Calculated properties

Task: estimate the vdW-DF2 result for SnSrS3 (Pm-3m, No. 221).
Answer: near-Fermi-level density of states (DOS, window half-width ≈ 0.2 eV) 0.606 states/eV per atom, G_VRH 20.48 GPa, VRH-averaged elastic modulus E 53.12 GPa, elastic stiffness constant C11 90.29 GPa, elastic stiffness constant C12 20.31 GPa and elastic stiffness constant C44 14.08 GPa

Task: estimate the r²SCAN result for TiGaCr3Se8 (R3m, No. 160) (spins parallel).
Answer: average volume per atom 21.8 Å³ per atom

Task: estimate the r²SCAN result for Ti3PbO (Pm-3m).
Answer: elastic stiffness constant C44 75.62 GPa, highest spin moment of any atom 0.886 μB, VRH Poisson's ratio 0.231, longitudinal wave speed cL in a polycrystal 5.277 km/s, transverse sound velocity vt of the polycrystalline aggregate 3.120 km/s and Debye temperature from elastic constants 413.7 K

Q: What does HSE06 give for Mn2CaO5 (Pmmn, No. 59) (+3% uniaxial strain along [001], other dimensions held)?
A: The calculated electronic band gap is 1.91 eV.

Task: estimate the PET-OMat-S (machine-learned potential) result for Ga3Al3Mn2 (Cmm2, No. 35).
Answer: average volume per atom 14.4 Å³ per atom

Task: estimate the HSE06 result for Hf3Si3N8 (C2, No. 5).
Answer: average volume per atom 11.5 Å³ per atom

Task: estimate the MS2 result for CdSrK2Sb2 (P-4m2, No. 115) (on the lattice of Rb2SrCdSb2).
Answer: electron effective mass 0.11 mₑ

Q: What does r2SCAN+D4 give for C6H14N4O4S2 (P-1, No. 2) (at 0.5 GPa)?
A: The calculated min. direct gap is 2.733 eV.

Task: estimate the PBEsol+D3(BJ) result for Cu3ClI2 (Imm2, No. 44).
Answer: hole effective mass (harmonic mean over directions) 0.551 mₑ, G_VRH 11.73 GPa, VRH-averaged elastic modulus E 32.80 GPa, VRH Poisson's ratio 0.398 and longitudinal wave speed cL in a polycrystal 3.494 km/s

Q: What does HSE06 give for BiO2 (I41/amd)?
A: The near-Fermi-level density of states (DOS, window half-width ≈ 0.4 eV) is 0.192 states/eV per atom.

Q: What does PBEsol give for TiV2HfN2 (Pm, No. 6) (remark: doubtful: the cell's symmetry or starting geometry may have kept it from a lower structure)?
A: The near-Fermi-level density of states (DOS, window half-width ≈ 0.2 eV) is 0.706 states/eV per atom.

Task: estimate the MACE-MPA-0 (machine-learned potential) result for GaCu2AuHf4 (R-3m, No. 166).
Answer: G_VRH 32.84 GPa, VRH-averaged elastic modulus E 90.47 GPa, elastic stiffness constant C11 200.4 GPa, elastic stiffness constant C12 103.4 GPa, elastic stiffness constant C13 73.61 GPa and elastic stiffness constant C33 208.3 GPa

Q: What does r²SCAN give for MgCd2S3 (I4/mmm, No. 139)?
A: The average volume per atom is 19.5 Å³ per atom.

Q: What does evGW0@PBEsol give for In7Te10 (R32, No. 155) (at 3 GPa)?
A: The calculated electronic band gap is 1.59 eV.

Q: What does HSE06 give for NiPd2 (I4/mmm, No. 139) (spins alternating (101) planes) (remark: doubtful: it includes the strain energy of another functional's geometry)?
A: The ΔE relative to the ferromagnetic (FM) start is 39.76 meV per Ni atom.

Task: estimate the revM11 result for FeAuClBr3 (P1, No. 1).
Answer: total magnetic moment per atom 0.00 μ_B/atom